First-principles data

Hf2Sn (I4/mcm) was studied in DFT (PBEsol) (remark: without LO-TO splitting), where its highest zone-center phonon frequency equals 260 cm⁻¹.

Within optB88-vdW, the (100) surface of Tl2HgSnTe4 (I-42m) (12.6 Å film) is found to have an electron affinity of 4.64 eV.

Within r2SCAN meta-GGA, ruthenium replacing hafnium (Ru_Hf) in tetragonal HfNi2Si2 (No. 139) (1 in 5) is found to have a substitution energy of 3.06 eV.

A neutral missing scandium atom (v_Sc) (site 2 of 2) in trigonal ScAl2N3 (No. 156) (48-atom cell) was studied in HSE06 hybrid DFT, where its calculated widest gap near the Fermi level equals 1.341 eV, its calculated gap between filled and empty levels equals 0.853 eV and its largest spin moment on one atom equals 0.627 μB.

Within BEEF-vdW, the tetragonal Sc5RuPd4 (110) surface (No. 123) (6.9 Å film) (remark: doubtful) is found to have a density of states within about 0.2 eV of the Fermi level of 0.790 states/eV per atom.

the orthorhombic CsHg2GaTe4 (001) surface (No. 23) (18.9 Å film) was studied in PBEsol+D3, where its electron affinity equals 3.90 eV.

Within r2SCAN meta-GGA, bromine replacing selenium (Br_Se) in rhombohedral Y8BiTe4Se3 (No. 166) (1 in 6) is found to have a lattice constant a of 8.545 Å, a lattice constant c of 21.07 Å, a mean distance from the doped site to its 6 nearest neighbours of 3.128 Å and a change in volume per atom of 0.643 %.

Within HSE06 hybrid DFT, a (101) thin film of Pt4Ag (about 10 Å thick ({531} on the underlying cubic axes), with Rh for the outermost Pt) (remark: doubtful) is found to have a net magnetic moment of 0.50 μB per atom.

Within HSE06 hybrid DFT, the monoclinic OsBiSe (010) surface (No. 14) (9.6 Å film) is found to have a work function of 4.48 eV.

B substituting for Ga in Sc2GaAlN4 (Pm) (1 in 4) was studied in MACE-MPA-0+D3(BJ) (machine-learned potential), where its substitution energy equals 0.59 eV.

the cubic Ti3Ru (110) surface (No. 225) (11.0 Å film) was studied in DFT (PBEsol), where its net magnetic moment equals 0.23 μB per atom.

triclinic Cd5Hg2ZnS8 (No. 1) was studied in HSE06 hybrid DFT, where its calculated widest gap near the Fermi level equals 1.745 eV and its calculated gap between filled and empty levels equals 1.745 eV.

Within r2SCAN meta-GGA, aluminum replacing nickel (Al_Ni) in tetragonal Zr2Ni2Ag (No. 127) (1 in 12) is found to have a substitution energy of 0.34 eV.

Within optB86b-vdW, Pb substituting for Ga (site 1 of 3) in La2Pt3InGa4 (C222) (1 in 12) (remark: doubtful: it includes the strain energy of another functional's geometry) is found to have a substitution energy of 1.24 eV.

Within DFT (PBEsol), the (11-20) surface of SrSbAsO6 (P312) (7.7 Å film) is found to have an electron affinity of 4.92 eV.

The (111) surface of Y6Al2O (Fm-3m) (21.8 Å film) was studied in HISS (remark: doubtful: it includes the strain energy of another functional's geometry), where its surface energy equals 1.08 J/m².

When Ti2Ni (Fd-3m) is measured, the formation enthalpy is -20 kcal/mol, or -0.289 eV/atom (298 K). cubic Ti2Ni (No. 227) was studied in SOGGA (remark: doubtful: it includes the strain energy of another functional's geometry), where its formation energy equals -0.27 eV per atom.

A neutral Cu vacancy in Cu6SnO8 (Fm-3m) (30-atom cell) was studied in PBEsol+DMFT, where its largest lasting moment of a d shell in the paramagnet equals 0.740 μB and its largest instantaneous moment of a d shell equals 0.930 μB.

Cerium replacing tantalum (Ce_Ta) (3-fold site) in ε-tantalum nitride (No. 189) (1 in 18) was studied in r2SCAN meta-GGA, where its substitution energy equals 1.22 eV.

orthorhombic PbFe2HfO6 (No. 31) was studied in r2SCAN meta-GGA (remark: not the ground state), where its volume equals 11.6 Å³ per atom.

Within DFT (PBEsol), rhombohedral Ru2CoAgAl4 (No. 166) is found to have a density of states within about 0.4 eV of the Fermi level of 0.409 states/eV per atom.

A (001) thin film of Rb2HgGeSe4 (about 14 Å thick (on the ordered crystal's own axes), with Te for the outermost Se) was studied in r2SCAN meta-GGA (remark: doubtful: the cells may differ in a second way, such as a distortion that only some of them made, so their differences needn't come from the stated change), where its ionization potential equals 4.69 eV.

the rhombohedral GdTlSe2 (11-20) surface (No. 166) (8.3 Å film) was studied in HSE06 hybrid DFT, where its largest spin moment on one atom equals 6.893 μB.

Within HSE12, cadmium replacing titanium (Cd_Ti) in cubic Ti3Pt (No. 223) (16.7% Cd) is found to have a density of states within about 0.4 eV of the Fermi level of 0.640 states/eV per atom.

Within HISS, the (11-20) surface of Ta2RuNiSi2 (R3m) (8.1 Å film) is found to have an electron affinity of 4.27 eV.

As measured, undoped Zn2SiO4 (willemite, R-3) has a band gap of 5.4 eV. Within HISS, manganese replacing zinc (Mn_Zn) in zinc silicate phase II (1 in 12) is found to have a calculated widest gap near the Fermi level of 4.746 eV, a calculated gap between filled and empty levels of 4.746 eV, a net spin moment of the cell of 5 μB and a largest spin moment on one atom of 4.319 μB.

Within N12, the rhombohedral YAlCO (11-20) surface (No. 166) (3.4 Å film) is found to have an ionization potential of 3.10 eV.

the tetragonal BeGeSb2 (110) surface (No. 122) (8.2 Å film) was studied in DFT (PBEsol), where its electron affinity equals 4.55 eV.

In substituting for Rh in La2IrRhP2O2 (P-4m2) (1 in 4) was studied in SOGGA11, where its density of states within about 0.4 eV of the Fermi level equals 0.402 states/eV per atom.

Within DFT (PBEsol), trigonal CsKCd2Sb2 (No. 164) (remark: without LO-TO splitting) is found to have a highest zone-center phonon frequency of 165 cm⁻¹.

Phosphorus replacing carbon (P_C) in tetragonal KC (No. 142) (1 in 16) was studied in r2SCAN meta-GGA, where its net spin moment of the cell equals 1 μB and its largest spin moment on one atom equals 0.241 μB.

Within r2SCAN meta-GGA, rhenium replacing iron (Re_Fe) in trigonal Ba3RuFe2O9 (No. 164) (1 in 4) is found to have a lattice constant a of 5.695 Å, a lattice constant c of 6.997 Å, a mean distance from the doped site to its 6 nearest neighbours of 1.917 Å and a change in volume per atom of 3.034 %.